Calculations on Ba2TiNbO6 in P4/mmm (at 5 GPa) with DFT (PBE) yield a density of states within about 0.2 eV of the Fermi level of 0.194 states/eV per atom.
With RPBE, we obtain for PdNiGeSi in P4mm (-0.8% biaxial strain in the (100) plane) a density of states within about 0.2 eV of the Fermi level of 0.293 states/eV per atom.